{"compound": "hexagonal LaNO4 (10-10) surface", "space_group": "P-62m", "method": "HSE06, as a correction to r2SCAN", "electron affinity by HSE06 [eV]": 4.23}